Relaxed structures from a DFT study of a neutral Sb atom on Si's site in clean Si(001)-2×1, with its top layer of Ge

They can include metastable forms and reference structures, such as a clean host or a free molecule. Learned potentials proposed many of the starting structures, and made any amorphous part.

A slab (Ge16H32SbSi207, net moment 1 μB), relaxed in r2SCAN+rVV10 with the first 64 atoms held:
256
Lattice="15.3748 0 0 0 15.3748 0 0 0 32.5" pbc="T T F"
H 1.133 1.922 6
H 2.711 1.922 6
H 4.977 1.922 6
H 6.554 1.922 6
H 8.82 1.922 6
H 10.398 1.922 6
H 12.664 1.922 6
H 14.242 1.922 6
H 1.133 5.766 6
H 2.711 5.766 6
H 4.977 5.766 6
H 6.554 5.766 6
H 8.82 5.766 6
H 10.398 5.766 6
H 12.664 5.766 6
H 14.242 5.766 6
H 1.133 9.609 6
H 2.711 9.609 6
H 4.977 9.609 6
H 6.554 9.609 6
H 8.82 9.609 6
H 10.398 9.609 6
H 12.664 9.609 6
H 14.242 9.609 6
H 1.133 13.453 6
H 2.711 13.453 6
H 4.977 13.453 6
H 6.554 13.453 6
H 8.82 13.453 6
H 10.398 13.453 6
H 12.664 13.453 6
H 14.242 13.453 6
Si 0 1.922 6.968
Si 3.844 1.922 6.968
Si 7.687 1.922 6.968
Si 11.531 1.922 6.968
Si 0 5.766 6.968
Si 3.844 5.766 6.968
Si 7.687 5.766 6.968
Si 11.531 5.766 6.968
Si 0 9.609 6.968
Si 3.844 9.609 6.968
Si 7.687 9.609 6.968
Si 11.531 9.609 6.968
Si 0 13.453 6.968
Si 3.844 13.453 6.968
Si 7.687 13.453 6.968
Si 11.531 13.453 6.968
Si 0 0 8.327
Si 3.844 0 8.327
Si 7.687 0 8.327
Si 11.531 0 8.327
Si 0 3.844 8.327
Si 3.844 3.844 8.327
Si 7.687 3.844 8.327
Si 11.531 3.844 8.327
Si 0 7.687 8.327
Si 3.844 7.687 8.327
Si 7.687 7.687 8.327
Si 11.531 7.687 8.327
Si 0 11.531 8.327
Si 3.844 11.531 8.327
Si 7.687 11.531 8.327
Si 11.531 11.531 8.327
Si 1.922 0 9.681
Si 5.766 0 9.687
Si 9.609 0 9.682
Si 13.453 0 9.685
Si 1.922 3.843 9.682
Si 5.765 3.843 9.687
Si 9.609 3.843 9.682
Si 13.453 3.843 9.687
Si 1.922 7.687 9.681
Si 5.766 7.687 9.687
Si 9.609 7.687 9.682
Si 13.453 7.687 9.687
Si 1.922 11.532 9.682
Si 5.765 11.532 9.687
Si 9.609 11.532 9.682
Si 13.453 11.532 9.687
Si 1.922 1.921 11.038
Si 5.766 1.921 11.048
Si 9.609 1.921 11.039
Si 13.453 1.92 11.046
Si 1.921 5.765 11.037
Si 5.766 5.765 11.048
Si 9.61 5.765 11.038
Si 13.453 5.766 11.047
Si 1.921 9.609 11.037
Si 5.766 9.609 11.048
Si 9.61 9.61 11.038
Si 13.453 9.609 11.047
Si 1.922 13.453 11.038
Si 5.766 13.454 11.048
Si 9.609 13.454 11.039
Si 13.453 13.455 11.046
Si 0.005 1.918 12.399
Si 3.838 1.92 12.402
Si 7.693 1.92 12.402
Si 11.527 1.919 12.4
Si 0.006 5.765 12.401
Si 3.837 5.765 12.401
Si 7.694 5.764 12.402
Si 11.526 5.765 12.402
Si 0.006 9.61 12.401
Si 3.837 9.611 12.401
Si 7.693 9.61 12.402
Si 11.526 9.611 12.402
Si 0.005 13.456 12.4
Si 3.838 13.455 12.402
Si 7.693 13.455 12.403
Si 11.526 13.457 12.4
Si 0.008 0 13.764
Si 3.832 0 13.764
Si 7.694 0 13.765
Si 11.519 0 13.765
Si 0.008 3.84 13.756
Si 3.836 3.843 13.76
Si 7.701 3.842 13.76
Si 11.529 3.84 13.757
Si 0.005 7.687 13.76
Si 3.83 7.688 13.759
Si 7.695 7.687 13.76
Si 11.52 7.688 13.76
Si 0.008 11.534 13.756
Si 3.836 11.533 13.76
Si 7.701 11.532 13.76
Si 11.529 11.535 13.757
Si 1.92 0 15.144
Si 5.761 0 15.105
Si 9.605 0 15.145
Si 13.451 0 15.103
Si 1.919 3.834 15.132
Si 5.769 3.839 15.099
Si 9.618 3.834 15.133
Si 13.458 3.841 15.102
Si 1.917 7.688 15.139
Si 5.761 7.688 15.097
Si 9.606 7.687 15.139
Si 13.449 7.688 15.102
Si 1.919 11.54 15.132
Si 5.769 11.535 15.099
Si 9.618 11.54 15.133
Si 13.457 11.533 15.102
Si 5.768 5.765 16.446
Si 5.767 9.61 16.447
Si 1.922 1.922 16.513
Si 5.766 1.923 16.458
Si 9.61 1.922 16.513
Si 13.453 1.92 16.455
Si 1.907 5.755 16.495
Si 9.623 5.756 16.496
Si 13.451 5.765 16.452
Si 1.907 9.619 16.495
Si 9.623 9.619 16.495
Si 13.45 9.61 16.453
Si 1.922 13.453 16.513
Si 5.766 13.452 16.457
Si 9.61 13.453 16.514
Si 13.453 13.454 16.455
Si 3.874 1.921 17.846
Si 7.658 1.924 17.846
Si 11.562 1.92 17.844
Si 15.346 1.921 17.843
Si 3.862 5.731 17.816
Si 7.67 5.732 17.82
Si 11.562 5.763 17.845
Si 15.342 5.762 17.843
Si 3.861 9.643 17.816
Si 7.67 9.643 17.82
Si 11.561 9.611 17.846
Si 15.341 9.613 17.843
Si 3.874 13.453 17.846
Si 7.657 13.451 17.846
Si 11.562 13.454 17.844
Si 15.346 13.454 17.843
Si 3.773 7.687 19.101
Si 7.813 7.687 19.102
Si 3.909 0 19.208
Si 7.661 0 19.203
Si 11.59 0 19.204
Si 15.345 0 19.206
Si 3.872 3.839 19.218
Si 7.636 3.838 19.22
Si 11.554 3.841 19.202
Si 15.307 3.842 19.204
Si 11.6 7.687 19.204
Si 15.329 7.688 19.199
Si 3.872 11.536 19.218
Si 7.636 11.537 19.22
Si 11.553 11.534 19.203
Si 15.307 11.533 19.204
Si 1.943 0.001 20.47
Si 9.627 0 20.47
Si 1.895 3.841 20.471
Si 9.598 3.851 20.488
Si 1.906 7.687 20.485
Si 9.671 7.686 20.511
Si 1.895 11.535 20.471
Si 9.597 11.524 20.489
Si 13.425 3.841 20.65
Si 13.424 11.535 20.65
Si 5.791 0 20.655
Si 13.471 0.001 20.652
Si 5.748 3.816 20.668
Sb 5.797 7.687 20.705
Si 13.47 7.688 20.653
Si 5.748 11.559 20.668
Si 1.919 1.921 21.815
Si 9.607 1.918 21.811
Si 1.931 5.758 21.818
Si 9.556 5.758 21.84
Si 1.931 9.617 21.817
Si 9.556 9.615 21.839
Si 1.918 13.455 21.815
Si 9.607 13.457 21.814
Si 13.437 1.922 22.045
Si 13.455 5.765 22.039
Si 13.455 9.611 22.039
Si 13.438 13.454 22.045
Si 5.776 1.903 22.061
Si 5.776 13.472 22.061
Si 5.814 5.593 22.23
Si 5.814 9.781 22.23
Si 3.764 1.791 23.317
Si 11.441 1.79 23.315
Si 0.064 2.046 23.306
Si 7.776 2.056 23.327
Si 0.077 5.637 23.313
Si 11.448 5.813 23.298
Si 11.447 9.564 23.297
Si 0.077 9.737 23.313
Si 0.064 13.328 23.306
Si 7.775 13.315 23.33
Si 3.763 13.584 23.317
Si 11.442 13.589 23.316
Si 7.837 5.779 23.43
Si 3.75 5.872 23.351
Si 3.75 9.501 23.351
Si 7.837 9.592 23.429
Ge 0.93 0 24.122
Ge 0.937 7.687 24.133
Ge 2.875 11.552 24.149
Ge 8.632 15.373 24.122
Ge 2.875 3.822 24.152
Ge 10.549 3.81 24.163
Ge 10.547 11.568 24.162
Ge 10.576 7.689 24.501
Ge 3.307 0 24.927
Ge 11.01 0.002 24.927
Ge 0.493 3.834 24.926
Ge 8.189 3.862 24.933
Ge 3.318 7.687 24.949
Ge 0.493 11.539 24.925
Ge 8.188 11.509 24.932
Ge 8.069 7.686 24.955

A slab (Ge16H32SbSi207, net moment 1 μB), relaxed in r2SCAN+rVV10 with the first 64 atoms held:
256
Lattice="15.3748 0 0 0 15.3748 0 0 0 32.5" pbc="T T F"
H 1.133 1.922 6
H 2.711 1.922 6
H 4.977 1.922 6
H 6.554 1.922 6
H 8.82 1.922 6
H 10.398 1.922 6
H 12.664 1.922 6
H 14.242 1.922 6
H 1.133 5.766 6
H 2.711 5.766 6
H 4.977 5.766 6
H 6.554 5.766 6
H 8.82 5.766 6
H 10.398 5.766 6
H 12.664 5.766 6
H 14.242 5.766 6
H 1.133 9.609 6
H 2.711 9.609 6
H 4.977 9.609 6
H 6.554 9.609 6
H 8.82 9.609 6
H 10.398 9.609 6
H 12.664 9.609 6
H 14.242 9.609 6
H 1.133 13.453 6
H 2.711 13.453 6
H 4.977 13.453 6
H 6.554 13.453 6
H 8.82 13.453 6
H 10.398 13.453 6
H 12.664 13.453 6
H 14.242 13.453 6
Si 0 1.922 6.968
Si 3.844 1.922 6.968
Si 7.687 1.922 6.968
Si 11.531 1.922 6.968
Si 0 5.766 6.968
Si 3.844 5.766 6.968
Si 7.687 5.766 6.968
Si 11.531 5.766 6.968
Si 0 9.609 6.968
Si 3.844 9.609 6.968
Si 7.687 9.609 6.968
Si 11.531 9.609 6.968
Si 0 13.453 6.968
Si 3.844 13.453 6.968
Si 7.687 13.453 6.968
Si 11.531 13.453 6.968
Si 0 0 8.327
Si 3.844 0 8.327
Si 7.687 0 8.327
Si 11.531 0 8.327
Si 0 3.844 8.327
Si 3.844 3.844 8.327
Si 7.687 3.844 8.327
Si 11.531 3.844 8.327
Si 0 7.687 8.327
Si 3.844 7.687 8.327
Si 7.687 7.687 8.327
Si 11.531 7.687 8.327
Si 0 11.531 8.327
Si 3.844 11.531 8.327
Si 7.687 11.531 8.327
Si 11.531 11.531 8.327
Si 9.609 -0.002 9.682
Si 1.921 3.843 9.681
Si 5.765 3.842 9.687
Si 9.609 3.842 9.682
Si 13.453 3.843 9.687
Si 1.922 7.688 9.681
Si 5.765 7.689 9.687
Si 9.61 7.689 9.682
Si 13.453 7.688 9.687
Si 1.921 11.534 9.68
Si 5.766 11.533 9.688
Si 9.609 11.533 9.682
Si 13.454 11.534 9.686
Si 1.921 15.372 9.68
Si 5.766 15.373 9.688
Si 13.454 15.372 9.686
Si 1.917 1.918 11.033
Si 5.764 1.921 11.049
Si 9.61 1.921 11.038
Si 13.458 1.918 11.044
Si 1.919 5.766 11.037
Si 5.763 5.766 11.047
Si 9.612 5.766 11.036
Si 13.456 5.766 11.048
Si 1.917 9.613 11.033
Si 5.764 9.611 11.049
Si 9.61 9.611 11.038
Si 13.458 9.613 11.044
Si 1.922 13.453 11.04
Si 9.609 13.453 11.041
Si 5.765 13.453 11.052
Si 13.454 13.453 11.051
Si 0.007 1.919 12.404
Si 3.831 1.911 12.394
Si 7.693 1.917 12.403
Si 11.531 1.912 12.395
Si 0.007 5.766 12.406
Si 3.835 5.766 12.401
Si 7.693 5.766 12.397
Si 11.527 5.766 12.401
Si 0.007 9.612 12.404
Si 3.831 9.62 12.395
Si 7.693 9.614 12.403
Si 11.531 9.62 12.395
Si 0.007 13.453 12.405
Si 3.837 13.453 12.406
Si 7.693 13.453 12.406
Si 11.525 13.453 12.406
Si 3.819 3.833 13.747
Si 11.542 3.834 13.747
Si 3.814 7.699 13.748
Si 11.536 7.699 13.747
Si 0.008 -0.002 13.766
Si 3.829 -0.001 13.766
Si 7.694 -0.001 13.769
Si 11.521 -0.001 13.767
Si 0.013 3.842 13.762
Si 7.7 3.845 13.756
Si 0.008 7.689 13.763
Si 7.693 7.686 13.757
Si 0.013 11.532 13.766
Si 3.834 11.532 13.768
Si 7.7 11.531 13.769
Si 11.527 11.533 13.768
Si 1.921 3.84 15.149
Si 5.754 3.81 15.074
Si 9.628 3.81 15.116
Si 13.462 3.839 15.107
Si 1.915 7.692 15.149
Si 5.747 7.722 15.078
Si 9.62 7.722 15.117
Si 13.453 7.692 15.106
Si 1.924 11.533 15.149
Si 5.768 11.533 15.107
Si 9.614 11.535 15.147
Si 13.46 11.533 15.108
Si 1.918 15.372 15.148
Si 5.76 15.371 15.106
Si 9.607 15.371 15.147
Si 13.452 15.372 15.106
Si 5.606 5.765 16.351
Si 9.765 5.767 16.409
Si 1.919 1.919 16.517
Si 5.755 1.915 16.464
Si 9.618 1.915 16.522
Si 13.457 1.918 16.459
Si 1.904 5.765 16.515
Si 13.472 5.767 16.453
Si 1.919 9.612 16.52
Si 5.757 9.617 16.47
Si 9.617 9.617 16.524
Si 13.455 9.612 16.46
Si 1.921 13.453 16.52
Si 5.764 13.452 16.464
Si 9.612 13.453 16.522
Si 13.455 13.454 16.461
Si 7.656 1.883 17.84
Si 7.658 9.653 17.848
Si 3.866 1.916 17.854
Si 11.57 1.914 17.851
Si 15.345 1.918 17.852
Si 3.831 5.767 17.871
Sb 7.655 5.769 17.868
Si 11.606 5.766 17.867
Si 15.344 5.765 17.858
Si 3.866 9.615 17.858
Si 11.567 9.617 17.853
Si 15.344 9.612 17.853
Si 3.872 13.45 17.853
Si 7.658 13.448 17.85
Si 11.565 13.453 17.851
Si 15.345 13.453 17.852
Si 15.342 -0.001 19.216
Si 3.875 3.834 19.218
Si 11.559 3.832 19.21
Si 15.31 3.839 19.213
Si 3.916 7.698 19.221
Si 11.596 7.699 19.213
Si 15.349 7.691 19.216
Si 3.877 11.533 19.222
Si 11.553 11.537 19.215
Si 15.308 11.533 19.214
Si 7.628 11.551 19.233
Si 3.907 15.37 19.214
Si 7.658 15.355 19.216
Si 11.594 15.371 19.215
Si 7.63 3.679 19.345
Si 7.67 7.855 19.35
Si 1.941 0 20.477
Si 9.629 0 20.478
Si 1.9 3.844 20.479
Si 9.626 3.844 20.531
Si 1.947 7.69 20.482
Si 9.673 7.705 20.537
Si 1.899 11.531 20.478
Si 9.595 11.524 20.499
Si 13.471 0 20.67
Si 5.711 3.839 20.719
Si 13.428 3.839 20.663
Si 5.759 7.704 20.724
Si 13.475 7.69 20.665
Si 5.742 11.521 20.682
Si 13.425 11.534 20.659
Si 5.785 15.371 20.665
Si 1.922 1.92 21.821
Si 9.618 1.904 21.841
Si 1.929 5.765 21.821
Si 1.93 9.612 21.825
Si 1.917 13.453 21.819
Si 9.604 13.459 21.822
Si 9.552 5.773 21.857
Si 9.571 9.626 21.87
Si 13.455 5.765 22.05
Si 5.762 1.9 22.08
Si 13.437 1.922 22.065
Si 5.816 5.767 22.105
Si 5.803 9.627 22.115
Si 13.455 9.614 22.053
Si 5.768 13.453 22.06
Si 13.434 13.45 22.061
Si 3.757 1.784 23.335
Si 11.445 1.785 23.348
Si 0.073 2.051 23.315
Si 7.769 2.05 23.335
Si 0.08 5.638 23.315
Si 11.447 5.812 23.308
Si 3.778 5.893 23.317
Si 3.774 9.484 23.33
Si 11.459 9.566 23.329
Si 0.079 9.738 23.319
Si 0.066 13.322 23.315
Si 7.764 13.312 23.33
Si 3.761 13.578 23.32
Si 11.433 13.581 23.328
Si 7.799 5.8 23.396
Si 7.799 9.572 23.392
Ge 2.908 3.846 24.132
Ge 0.94 7.688 24.133
Ge 2.898 11.528 24.136
Ge 0.928 15.372 24.126
Ge 8.622 15.365 24.136
Ge 10.53 3.812 24.169
Ge 10.527 11.56 24.174
Ge 10.569 7.687 24.508
Ge 0.527 3.844 24.926
Ge 8.159 3.885 24.904
Ge 3.318 7.683 24.932
Ge 8.063 7.688 24.939
Ge 0.517 11.534 24.929
Ge 8.154 11.484 24.907
Ge 3.3 15.364 24.938
Ge 11.002 15.363 24.948

A slab (Ge16H32SbSi207, net moment 1 μB), relaxed in r2SCAN+rVV10 with the first 64 atoms held:
256
Lattice="15.3748 0 0 0 15.3748 0 0 0 32.5" pbc="T T F"
H 1.133 1.922 6
H 2.711 1.922 6
H 4.977 1.922 6
H 6.554 1.922 6
H 8.82 1.922 6
H 10.398 1.922 6
H 12.664 1.922 6
H 14.242 1.922 6
H 1.133 5.766 6
H 2.711 5.766 6
H 4.977 5.766 6
H 6.554 5.766 6
H 8.82 5.766 6
H 10.398 5.766 6
H 12.664 5.766 6
H 14.242 5.766 6
H 1.133 9.609 6
H 2.711 9.609 6
H 4.977 9.609 6
H 6.554 9.609 6
H 8.82 9.609 6
H 10.398 9.609 6
H 12.664 9.609 6
H 14.242 9.609 6
H 1.133 13.453 6
H 2.711 13.453 6
H 4.977 13.453 6
H 6.554 13.453 6
H 8.82 13.453 6
H 10.398 13.453 6
H 12.664 13.453 6
H 14.242 13.453 6
Si 0 1.922 6.968
Si 3.844 1.922 6.968
Si 7.687 1.922 6.968
Si 11.531 1.922 6.968
Si 0 5.766 6.968
Si 3.844 5.766 6.968
Si 7.687 5.766 6.968
Si 11.531 5.766 6.968
Si 0 9.609 6.968
Si 3.844 9.609 6.968
Si 7.687 9.609 6.968
Si 11.531 9.609 6.968
Si 0 13.453 6.968
Si 3.844 13.453 6.968
Si 7.687 13.453 6.968
Si 11.531 13.453 6.968
Si 0 0 8.327
Si 3.844 0 8.327
Si 7.687 0 8.327
Si 11.531 0 8.327
Si 0 3.844 8.327
Si 3.844 3.844 8.327
Si 7.687 3.844 8.327
Si 11.531 3.844 8.327
Si 0 7.687 8.327
Si 3.844 7.687 8.327
Si 7.687 7.687 8.327
Si 11.531 7.687 8.327
Si 0 11.531 8.327
Si 3.844 11.531 8.327
Si 7.687 11.531 8.327
Si 11.531 11.531 8.327
Si 1.922 0 9.683
Si 5.765 0 9.689
Si 9.61 0 9.683
Si 13.453 0 9.689
Si 1.922 3.842 9.685
Si 5.76 3.827 9.68
Si 9.614 3.827 9.675
Si 13.453 3.842 9.691
Si 1.922 7.687 9.685
Si 5.768 7.687 9.686
Si 9.607 7.687 9.68
Si 13.453 7.687 9.692
Si 1.922 11.533 9.685
Si 5.76 11.548 9.68
Si 9.614 11.548 9.675
Si 13.453 11.533 9.691
Si 1.92 1.921 11.043
Si 9.613 1.916 11.048
Si 1.918 5.765 11.041
Si 5.732 5.752 11.029
Si 9.642 5.752 11.018
Si 1.918 9.61 11.041
Si 5.732 9.623 11.028
Si 9.642 9.623 11.018
Si 1.92 13.454 11.043
Si 9.613 13.458 11.048
Si 5.762 1.916 11.058
Si 13.455 1.92 11.054
Si 13.457 5.765 11.053
Si 13.457 9.61 11.052
Si 5.762 13.458 11.058
Si 13.455 13.454 11.054
Si 7.693 5.607 12.307
Si 7.693 9.767 12.306
Si 0.007 1.92 12.411
Si 3.833 1.918 12.411
Si 7.693 1.901 12.409
Si 11.529 1.918 12.412
Si 0.007 5.763 12.414
Si 3.827 5.755 12.417
Si 11.534 5.756 12.418
Si 0.007 9.611 12.414
Si 3.827 9.62 12.417
Si 11.534 9.62 12.418
Si 0.007 13.454 12.411
Si 3.833 13.457 12.411
Si 7.694 13.473 12.409
Si 11.529 13.457 12.412
Si 0.008 0 13.773
Si 3.828 0 13.776
Si 7.694 0 13.786
Si 11.522 0 13.777
Si 0.013 3.841 13.773
Si 3.828 3.836 13.777
Si 7.701 3.798 13.794
Si 11.533 3.836 13.777
Si 0.008 7.687 13.771
Si 3.785 7.688 13.764
Sb 7.694 7.687 13.79
Si 11.564 7.688 13.765
Si 0.013 11.533 13.773
Si 3.828 11.54 13.777
Si 11.533 11.54 13.777
Si 7.7 11.576 13.794
Si 5.757 0 15.118
Si 13.453 0 15.116
Si 5.757 3.837 15.117
Si 13.463 3.841 15.12
Si 13.471 7.688 15.128
Si 5.757 11.538 15.117
Si 13.463 11.534 15.12
Si 1.917 0 15.157
Si 9.61 0 15.16
Si 1.92 3.841 15.161
Si 9.625 3.837 15.16
Si 1.897 7.688 15.17
Si 5.595 7.687 15.244
Si 1.92 11.534 15.161
Si 9.625 11.538 15.16
Si 9.773 7.687 15.284
Si 1.921 1.919 16.53
Si 5.764 1.919 16.476
Si 9.612 1.918 16.535
Si 13.455 1.918 16.471
Si 5.752 5.728 16.513
Si 1.919 5.76 16.533
Si 13.457 5.761 16.474
Si 1.919 9.615 16.533
Si 5.752 9.646 16.513
Si 13.456 9.614 16.474
Si 1.921 13.456 16.53
Si 5.764 13.456 16.475
Si 9.612 13.457 16.535
Si 13.455 13.456 16.471
Si 9.625 5.73 16.571
Si 9.625 9.645 16.571
Si 3.87 1.923 17.864
Si 7.657 1.926 17.861
Si 11.568 1.92 17.863
Si 15.345 1.92 17.862
Si 3.855 5.755 17.889
Si 7.659 5.769 17.882
Si 11.582 5.754 17.887
Si 15.345 5.763 17.868
Si 3.855 9.619 17.889
Si 7.659 9.607 17.882
Si 11.582 9.62 17.887
Si 15.345 9.612 17.868
Si 7.657 13.449 17.861
Si 3.87 13.451 17.864
Si 11.568 13.454 17.864
Si 15.345 13.455 17.862
Si 3.909 0 19.22
Si 7.659 0 19.213
Si 11.594 0 19.225
Si 15.342 0 19.226
Si 3.873 3.834 19.242
Si 7.629 3.839 19.233
Si 11.56 3.83 19.236
Si 15.309 3.839 19.225
Si 3.918 7.687 19.236
Si 7.666 7.687 19.243
Si 11.592 7.687 19.232
Si 15.349 7.687 19.227
Si 3.873 11.541 19.241
Si 7.629 11.536 19.234
Si 11.56 11.545 19.237
Si 15.309 11.536 19.225
Si 1.943 0 20.485
Si 9.625 0 20.481
Si 1.895 3.841 20.494
Si 9.593 3.854 20.503
Si 1.948 7.687 20.491
Si 9.639 7.687 20.509
Si 1.896 11.535 20.494
Si 9.592 11.521 20.505
Si 5.791 0 20.666
Si 13.472 0.001 20.681
Si 13.432 3.837 20.678
Si 5.748 3.855 20.688
Si 5.793 7.687 20.694
Si 13.475 7.688 20.676
Si 5.748 11.52 20.687
Si 13.432 11.539 20.678
Si 1.919 1.919 21.831
Si 9.604 1.917 21.823
Si 1.928 5.764 21.833
Si 9.559 5.768 21.849
Si 1.928 9.611 21.832
Si 9.559 9.605 21.849
Si 1.919 13.457 21.832
Si 9.604 13.458 21.824
Si 5.775 1.919 22.059
Si 13.44 1.922 22.078
Si 5.816 5.766 22.095
Si 13.458 5.764 22.063
Si 5.816 9.608 22.094
Si 13.458 9.612 22.063
Si 5.775 13.456 22.058
Si 13.44 13.455 22.078
Si 3.771 1.795 23.321
Si 11.431 1.794 23.333
Si 0.074 2.048 23.332
Si 7.768 2.057 23.332
Si 0.082 5.637 23.33
Si 11.446 5.811 23.31
Si 3.787 5.896 23.319
Si 3.787 9.478 23.318
Si 11.446 9.568 23.311
Si 0.083 9.736 23.329
Si 0.074 13.326 23.332
Si 7.767 13.316 23.333
Si 3.772 13.581 23.321
Si 11.432 13.584 23.334
Si 7.8 5.799 23.386
Si 7.799 9.57 23.385
Ge 0.942 -0.001 24.141
Ge 8.62 -0.001 24.133
Ge 2.917 3.85 24.132
Ge 0.947 7.686 24.143
Ge 2.918 11.525 24.13
Ge 10.523 3.818 24.17
Ge 10.522 11.561 24.17
Ge 10.558 7.69 24.492
Ge 3.323 0 24.933
Ge 10.998 0.002 24.941
Ge 0.537 3.842 24.937
Ge 8.152 3.891 24.903
Ge 3.329 7.688 24.931
Ge 8.059 7.685 24.931
Ge 0.539 11.531 24.936
Ge 8.152 11.482 24.903
